Calculated properties

ordered Hf0.5Ti0.5Se2 [C2/m, No. 12], two-dimensional structure, 2-layer | r2SCAN+D3(BJ) (remark: doubtful: the gap is so narrow that the bands may be crossed or inverted) | calculated band gap 0.14 eV
(11-20)-oriented ordered Na1.5Li1.5Sb surface [P3m1, No. 156], 12.7-Å-thick slab | PBE+D3 (remark: doubtful: it includes the strain energy of another functional's geometry) | surface energy 0.48 J/m²
In4Al2N4AsP [Cm] | DFT-HSE06 (remark: doubtful: it includes the strain energy of another functional's geometry) | energy of mixing from In2AlN2P and In2AlN2As in the Cm structure 2.664 meV/atom
Pd3Ag [I4/mmm], (100) surface, 5.8 Å film | DFT-PBEsol | mean distance to the nearest neighbour 2.722 Å | distance between the film's outermost nuclei 4.068 Å | shortest distance between two atoms 2.693 Å
ordered GaP0.5As0.5 [P3m1, No. 156] | DFT-PBE | lattice constant a 3.964 Å | lattice constant c 6.535 Å | density 4.580 g/cm³ | mean distance to the nearest neighbour 2.414 Å | shortest distance between two atoms 2.394 Å
NiB [Cmcm], (001) surface, 10.4 Å film | DFT-PBEsol | surface energy 2.82 J/m²
CoFe3 [P4/mmm, No. 123] | MACE-MPA-0 (machine-learned potential) | volume 11.8 Å³ per atom
Mg3Cd2Zn3S8 [Cmm2, No. 35] | DFT-r2SCAN | volume 22.1 Å³ per atom
FeCo2 [P-3m1, No. 164] | DFT-PBEsol | energy of formation 0.05 eV per atom
(110)-oriented ordered Rb0.5Na0.5F surface [P4/mmm, No. 123], 13.2-Å-thick slab | HSE06@PBE | electron affinity 0.81 eV
(10-10)-oriented hexagonal cadmium(II) telluride surface, 4.0-Å-thick slab | HSE06@PBE | ionization potential 5.73 eV [observed: CdTe (phase not stated): ionisation energy 5.78 eV (photothreshold)]
MgGeN2 [P3m1], (11-20) surface, 6.5 Å film | PBE+D3 | ionization potential 5.07 eV
Sc3Sb5Te12, two-dimensional structure | HSEsol (remark: doubtful) | ionization potential 5.46 eV
cadmium tin diarsenide (CdSnAs2) [R-3m, No. 166], Zn incorporated on the Cd sublattice, site fraction 1/7 | DFT-PBE | density of states within about 0.4 eV of the Fermi level 0.504 states/eV per atom
(010)-oriented VW3 surface [Cmmm, No. 65], 4.4-Å-thick slab | r2SCAN+SOC | density of states within about 0.2 eV of the Fermi level 1.177 states/eV per atom
(001)-oriented AlCu surface [C2/m, No. 12], 4.3-Å-thick slab | rVV10 | calculated band gap 0.00 eV [observed: bulk AlCu (body-centered orthorhombic): band gap 0 eV (metallic, no gap)]